According to EAM (force field), Cu (Fm-3m) (-2.4% biaxial strain in the (001) plane) has a strain energy of 5.706 meV per atom and a ⟨σ_∥⟩ (tension positive) of -3.457 GPa.

According to PBE+D3, cubic aluminium arsenide (-1.6% uniaxial deformation along [001]) has a strain energy of 1.299 meV per atom and an axial stress under uniaxial loading (tensile positive) of -1.101 GPa.

According to PBE+D3, zinc-blende GaAs (F-43m) (+1.5% shear strain between [110] and [001]) has a strain energy of 0.917 meV per atom and a τ of 0.810 GPa.

At the DFT-PBEsol level, AlGaInN3 (P3m1) (-2.4% (0001) biaxial strain, out-of-plane dimension fixed) shows a strain energy of 19.93 meV per atom and a ⟨σ_∥⟩ (tension positive) of -10.82 GPa.

At the RPBE level, zinc blende ZnO (biaxially strained by +0.75% in the (001) plane) shows a strain energy of 0.397 meV per atom and a ⟨σ_∥⟩ (tension positive) of 0.726 GPa.

According to GFN1-xTB (tight binding), C (carbon) (R-3m) (biaxially strained by -3% in the (0001) plane) has a strain energy of 78.85 meV per atom and a ⟨σ_∥⟩ (tension positive) of -52.28 GPa.

According to MACE-MPA-0 (machine-learned potential), MoPt (Pmma) (biaxially strained by +2.25% in the (010) plane) has a strain energy of 24.93 meV per atom and a ⟨σ_∥⟩ (tension positive) of 11.05 GPa.

According to PET-OMat-S (machine-learned potential), B1 common salt (+0.8% uniaxial deformation along [110]) has a strain energy of 0.162 meV per atom and an axial stress under uniaxial loading (tensile positive) of 0.276 GPa.